Computed values

r²SCAN+rVV10 predicts that cubic ZnS (110) covered by Ti2GaN (0001) has a shortest interatomic distance across the interface of 2.42 angstrom and an interface dipole barrier of 0.817 eV.
r²SCAN+rVV10 gives monoclinic ZrO2 (11-1) covered by Au (100), lattice match 2 a shortest interatomic distance across the interface of 2.19 angstrom and an interface dipole barrier of 0.499 eV.